We ran HSE06 ΔSCF on r2SCAN+rVV10 geometries on a surface Mg atom (bonded to 5 O, and to N of the adsorbate; level with the adsorbate-free surface's top heavy atom) beside intact adsorbed aniline on pristine MgO(100) (surface coverage 0.71 nm⁻²) (remark: its calibration, in a metal, may not carry over) and found that its Mg 2p3/2 XPS binding energy referred to the vacuum level of the surface before adsorption and calibrated to a single measured peak is 53.59 eV.